Calculated properties

## CsY5S8 in C2/m, monoclinic, -3.6% biaxial strain in the (001) plane
r2SCAN results
first-shell Cs bond distance (max.): 4.153 angstrom
ε_zz (z normal to the (001) plane): 2.777 %

## CsB3S5 in P1, triclinic, +1.5% uniaxial strain along [100]
HSE06 results
first-shell Cs bond distance (max.): 4.405 angstrom
average lateral strain: -0.473 %

## CsYHgSe3 in Cmcm, orthorhombic
HSE06 results
first-shell Cs bond distance (max.): 4.275 angstrom

## CsO2Cl in Cmcm, orthorhombic
HSE06 results
first-shell Cs bond distance (max.): 3.374 angstrom

## ordered Cs0.75Na0.25Te in Immm, orthorhombic, +1.6% uniaxial strain along [001]
HSE06 results
first-shell Cs bond distance (max.): 4.392 angstrom
average lateral strain: -0.519 %

## Cs2K2Zn4Sb3P in Cm, +1.6% uniaxial strain along [001]
HSE06 results
first-shell Cs bond distance (max.): 4.576 angstrom
average lateral strain: -0.284 %

## CsLiTeBr4Cl2 in C2, monoclinic, at 4 GPa
HSE06 results
first-shell Cs bond distance (max.): 3.400 angstrom
relative volume change: -19.94 %

## Cs2RbTl3I6 in C2/m, -2.4% biaxial strain in the (001) plane
HSE06 results
first-shell Cs bond distance (max.): 3.821 angstrom
ε_zz (z normal to the (001) plane): 2.925 %